DFT results

CuNiCoSe4 in Imma | r2SCAN meta-GGA | bulk modulus B_0 97 GPa
LaCoSn5 in P4/mmm | r2SCAN meta-GGA | average Bader volume of La 22.2 Å3 | average Bader volume of Co 15.0 Å3 | average Bader volume of Sn 26.4 Å3